DFT results

Task: estimate the r²SCAN+rVV10 result for neopentane adsorbed on bare Cu(111) (coverage 1.14 per nm², intact).
Answer: shortest bond from adsorbate H to surface Cu 2.30 Å